| compound | symmetry | functional | mean distance from Ge to its 20 nearest neighbours [Å] |
|---|---|---|---|
| SnSc$_{4}$GeO$_{4}$ | Cmmm | DFT-r2SCAN | 3.546 |